amorphous InGaO_x (In/Ga = 1/2), Ga atom (bonded to 4 O; 3.58 Å from the defect) at an O vacancy with one H 4.3 Å away (charge +1; as H on metal; the missing O was bonded to 1 In and 2 Ga; the metals nearest to the vacant site are Ga at 1.9 Å, In at 2.0 Å, Ga at 2.3 Å, In at 2.9 Å and Ga at 3.5 Å) by LAK on r2SCAN geometries (remark: such values missed their lab check; a learned potential made the glass) -> quadrupole coupling C_Q of ⁷¹Ga -20.0 MHz
amorphous InGaO_x (In/Ga = 1/5), Ga atom (bonded to 4 O at 1.81 to 1.89 Å), defect-free, quenched sample 6 by LAK on r2SCAN geometries (remark: such values missed their lab check; a learned potential made the glass) -> quadrupole coupling C_Q of ⁷¹Ga -15.7 MHz
amorphous GaZnO_x (Ga/Zn = 2/1), Ga atom (bonded to 4 O at 1.82 to 1.88 Å), defect-free, quenched sample 4 by LAK on r2SCAN geometries (remark: such values missed their lab check; a learned potential made the glass; the sign means little, as η is near 1) -> quadrupole coupling C_Q of ⁷¹Ga 13.3 MHz
amorphous InGaO_x (In/Ga = 3/1), Ga atom (bonded to 4 O at 1.83 to 1.92 Å), defect-free, quenched sample 6 by r2SCAN with semicore states (remark: such values missed their lab check; a learned potential made the glass) -> quadrupole coupling C_Q of ⁷¹Ga 16.4 MHz
amorphous 1:4:1 indium-gallium-zinc oxide, Ga atom (bonded to 5 O; 3.01 Å from the defect) at an O vacancy holding two H (charge 0; as two H on metals; the missing O was bonded to 3 Ga and 1 Zn; nearest metals Ga at 1.7 Å, Ga at 2.0 Å, Ga at 2.4 Å, Zn at 2.7 Å and Ga at 3.5 Å) by r2SCAN meta-GGA (remark: such values missed their lab check; a learned potential made the glass) -> quadrupole coupling C_Q of ⁷¹Ga 12.3 MHz, field-gradient asymmetry η 0.66
amorphous 1:2:1 indium-gallium-zinc oxide, Ga atom (bonded to 4 O; 3.82 Å from the defect) at an O vacancy (charge +2; the missing O was bonded to 2 In and 1 Ga; nearest metals Ga at 2.4 Å, In at 2.4 Å, In at 2.4 Å, Zn at 3.0 Å and In at 3.6 Å) by LAK on r2SCAN geometries (remark: such values missed their lab check; a learned potential made the glass) -> quadrupole coupling C_Q of ⁷¹Ga 12.1 MHz
amorphous In-Ga-Zn oxide (In:Ga:Zn = 2:3:1), Ga atom (bonded to 5 O at 1.88 to 1.99 Å), defect-free, quenched sample 5 by LAK on r2SCAN geometries (remark: such values missed their lab check; a learned potential made the glass) -> quadrupole coupling C_Q of ⁷¹Ga 19.4 MHz
amorphous GaZnO_x (Ga/Zn = 5/1), Ga atom (bonded to 5 O at 1.87 to 2.04 Å), defect-free, quenched sample 3 by LAK on r2SCAN geometries (remark: such values missed their lab check; a learned potential made the glass) -> quadrupole coupling C_Q of ⁷¹Ga 6.2 MHz
amorphous 2:1:1 indium-gallium-zinc oxide, Ga atom (bonded to 4 O; 3.43 Å from the defect) at an O vacancy holding one H (charge -1; as H on metal; the missing O was bonded to 1 In, 1 Ga and 1 Zn; nearest metals Ga at 1.5 Å, In at 1.9 Å, Zn at 2.4 Å, Ga at 3.4 Å and Ga at 3.6 Å) by HSE06 on r2SCAN geometries (remark: such values missed their lab check; a learned potential made the glass; it may ionize in a larger cell; metals trap two of the electrons, and in HSE06 such forms are almost never as stable as charge +1) -> quadrupole coupling C_Q of ⁷¹Ga 19.3 MHz
amorphous 1:3:2 indium-gallium-zinc oxide, Ga atom (bonded to 4 O at 1.80 to 1.87 Å), defect-free, quenched sample 8 by r2SCAN with semicore states (remark: such values missed their lab check; a learned potential made the glass) -> quadrupole coupling C_Q of ⁷¹Ga -16.5 MHz
amorphous 3:2:1 indium-gallium-zinc oxide, Ga atom (bonded to 4 O; to 5 O without the defect; 2.15 Å from the defect) at an O vacancy (charge 0; the missing O was bonded to 1 In and 2 Ga; nearest metals Ga at 1.5 Å, In at 1.9 Å, Ga at 2.2 Å, Ga at 3.4 Å and Ga at 3.5 Å) by LAK on r2SCAN geometries (remark: such values missed their lab check; a learned potential made the glass) -> quadrupole coupling C_Q of ⁷¹Ga -11.0 MHz
amorphous Ga-Zn oxide (Ga:Zn = 1:2), Ga atom (bonded to 4 O; 2.53 Å from the defect) at an O vacancy holding two H (charge +2; as one H on metal and a hydroxyl; the missing O was bonded to 1 Ga and 3 Zn; nearest metals Zn at 1.7 Å, Zn at 2.0 Å, Zn at 2.9 Å, Ga at 3.0 Å and Zn at 3.1 Å) by r2SCAN meta-GGA (remark: such values missed their lab check; a learned potential made the glass; includes a lasting rearrangement of the glass) -> quadrupole coupling C_Q of ⁷¹Ga 19.3 MHz, field-gradient asymmetry η 0.69
amorphous Ga2O3, Ga atom (bonded to 4 O; 3.63 Å from the defect) at interstitial H (charge -1; as a hydroxyl; nearest metals Ga at 2.4 Å, Ga at 2.5 Å, Ga at 2.7 Å, Ga at 2.9 Å and Ga at 3.2 Å) by HSE06 on r2SCAN geometries (remark: such values missed their lab check; a learned potential made the glass; metals trap two of the electrons; includes a lasting rearrangement of the glass) -> quadrupole coupling C_Q of ⁷¹Ga 7.9 MHz
amorphous 1:1:2 indium-gallium-zinc oxide, Ga atom (bonded to 4 O; 3.70 Å from the defect) at an O vacancy (charge +2; the missing O was bonded to 2 Ga and 1 Zn; nearest metals Zn at 2.6 Å, Ga at 2.9 Å, Ga at 3.0 Å, Zn at 3.1 Å and Zn at 3.2 Å) by LAK on r2SCAN geometries (remark: such values missed their lab check; a learned potential made the glass; includes a lasting rearrangement of the glass; the sign means little, as η is near 1) -> quadrupole coupling C_Q of ⁷¹Ga -21.5 MHz
amorphous InGaO_x (In/Ga = 1/1), Ga atom (bonded to 5 O; to 4 O without the defect; 2.12 Å from the defect) at an O vacancy (charge +2; the missing O was bonded to 1 In and 2 Ga; nearest metals Ga at 1.9 Å, Ga at 2.1 Å, In at 2.4 Å, In at 3.4 Å and In at 3.6 Å) by LAK on r2SCAN geometries (remark: such values missed their lab check; a learned potential made the glass) -> quadrupole coupling C_Q of ⁷¹Ga -21.4 MHz
amorphous InGaO_x (In/Ga = 2/1), Ga atom (bonded to 5 O at 1.85 to 2.06 Å), defect-free, quenched sample 4 by r2SCAN with semicore states (remark: such values missed their lab check; a learned potential made the glass) -> quadrupole coupling C_Q of ⁷¹Ga -9.6 MHz
amorphous InGaZnO4 of low density (4.75 g/cm³), Ga atom (bonded to 5 O; to 4 O without the defect; 3.49 Å from the defect) at interstitial H (charge -1; as a hydroxyl; nearest metals Zn at 2.6 Å, Zn at 2.7 Å, In at 3.0 Å, Ga at 3.5 Å and In at 3.8 Å) by r2SCAN meta-GGA (remark: such values missed their lab check; a learned potential made the glass; the structure isn't a minimum in HSE06; metals trap two of the electrons, and in HSE06 such forms are almost never as stable as charge +1; includes a lasting rearrangement of the glass) -> quadrupole coupling C_Q of ⁷¹Ga -19.6 MHz, field-gradient asymmetry η 0.38
amorphous 2:1:3 indium-gallium-zinc oxide, Ga atom (bonded to 4 O at 1.83 to 1.94 Å), defect-free, quenched sample 5 by LAK on r2SCAN geometries (remark: such values missed their lab check; a learned potential made the glass) -> quadrupole coupling C_Q of ⁷¹Ga 17.5 MHz
amorphous GaZnO_x (Ga/Zn = 1/5), Ga atom (bonded to 5 O at 1.84 to 2.11 Å), defect-free, quenched sample 3 by r2SCAN with semicore states (remark: such values missed their lab check; a learned potential made the glass) -> quadrupole coupling C_Q of ⁷¹Ga 8.5 MHz
amorphous 4:1:1 indium-gallium-zinc oxide, Ga atom (bonded to 4 O; 3.81 Å from the defect) at interstitial H (charge -1; as a hydroxyl; nearest metals Zn at 2.4 Å, In at 2.7 Å, In at 3.1 Å, Ga at 3.1 Å and Ga at 3.2 Å) by LAK on r2SCAN geometries (remark: such values missed their lab check; a learned potential made the glass; it may ionize in a larger cell; metals trap two of the electrons, and in HSE06 such forms are almost never as stable as charge +1; includes a lasting rearrangement of the glass) -> quadrupole coupling C_Q of ⁷¹Ga 17.7 MHz
amorphous 5:1:6 indium-gallium-zinc oxide, Ga atom (bonded to 4 O; 3.82 Å from the defect) at interstitial H (charge -1; as H on metal; nearest metals Zn at 1.6 Å, Zn at 1.9 Å, In at 2.0 Å, Zn at 2.2 Å and In at 3.4 Å) by r2SCAN meta-GGA (remark: such values missed their lab check; a learned potential made the glass; usually not the lowest form at this charge) -> quadrupole coupling C_Q of ⁷¹Ga -6.5 MHz, field-gradient asymmetry η 0.77
amorphous In-Ga-Zn oxide (In:Ga:Zn = 1:1:4), Ga atom (bonded to 4 O at 1.79 to 1.94 Å), defect-free, quenched sample 6 by r2SCAN with semicore states (remark: such values missed their lab check; a learned potential made the glass) -> quadrupole coupling C_Q of ⁷¹Ga -31.7 MHz
amorphous 2:1:2 indium-gallium-zinc oxide, Ga atom (bonded to 5 O; 2.49 Å from the defect) at interstitial H (charge +1; as a hydroxyl; nearest metals Ga at 2.5 Å, Ga at 2.5 Å, Zn at 2.6 Å, In at 2.7 Å and In at 2.7 Å) by HSE06 on r2SCAN geometries (remark: such values missed their lab check; a learned potential made the glass; includes a lasting rearrangement of the glass) -> quadrupole coupling C_Q of ⁷¹Ga -12.2 MHz